DFT results

L12 NbCo₃, tantalum at the niobium position (Ta_Nb), 1 in 8 by PBE → density of states within about 0.4 eV of the Fermi level 1.009 states/eV per atom
Pd [Fm-3m] by PBE (remark: doubtful) → density of states within about 0.4 eV of the Fermi level 1.649 states/eV per atom
Cu2Sb-type Fe₂As, neutral iron vacancy defect (Vac_Fe) (12-fold site), 24-atom cell by PBE → density of states within about 0.4 eV of the Fermi level 1.023 states/eV per atom, spin polarisation near the Fermi level -46.79 %, net spin moment of the cell 26.41 μB, largest spin moment on one atom 2.522 μB
tetragonal RuNiAl₂ [P4/mmm], neutral antisite nickel on the aluminum sublattice (Ni_Al), 32-atom cell by PBE → density of states within about 0.4 eV of the Fermi level 0.461 states/eV per atom